Task: estimate the HSE06, on the structure from r²SCAN+U result for Cr2Ti2O7 (P-1).
Answer: optical permittivity ε_opt 5.32